DFT results

[PBE+D3(BJ)] MoS₄Se₄W₃ [P-6m2, no. 187]: ΔE_f = -0.77 eV/atom
[DFT-PBEsol] Ag₃InO₂ [Cmme, no. 67]: ΔE_f = -0.18 eV/atom
[DFT (LDA)] S₂Se₈Sn₄W [P3m1, no. 156] (remark: doubtful: it includes the strain energy of another functional's geometry): ΔE_f = -0.29 eV/atom
[r2SCAN+D3(BJ)-ATM] CdO₈SiSnZn₃ [R3m, no. 160]: ΔE_f = -1.82 eV/atom
[DFT-PBE] CdPbTe₂ [R3m, no. 160]: ΔE_f = -0.33 eV/atom
[DFT-PBEsol] GeIrPd [P6₃/mmc, no. 194]: ΔE_f = -0.12 eV/atom
[SevenNet-l3i5 (machine-learned potential)] O₈Si₃Zr [C2/m, no. 12]: ΔE_f = -2.63 eV/atom
[PBE+U] F₉Mg₃NiRb [P-6c2, no. 188]: ΔE_f = -3.33 eV/atom
[SevenNet-l3i5 (machine-learned potential)] GdNiRuSi₂ [I-4m2, no. 119]: ΔE_f = -0.87 eV/atom
[DFT-PBEsol] Cu₂GaInO₄ [Imm2, no. 44]: ΔE_f = -1.26 eV/atom
[PBE+SOC] Ge5Si2C [P3m1] (remark: doubtful: it includes the strain energy of another functional's geometry): ΔE_f = 0.35 eV/atom
[DFT-PBE] AsSiTa [P4/nmm, no. 129]: ΔE_f = -0.51 eV/atom